Calculated properties

One impact of a neutral 25 eV Ne atom on H-terminated Si(100)-(2×1) (one H per dimer atom) (θ$_{i}$ = 0°, b = 1.92 Å from Si at −1.2 Å and 0.14 Å from Si at −2.5 Å relative to the top, T$_{slab}$ = 0 K, at max force on the projectile) was studied in r2SCAN+rVV10 on r2SCAN geometries (remark: not checked against measurements; one trajectory, not a mean), where its PE vs. resting slab + distant projectile equals 15.92 eV.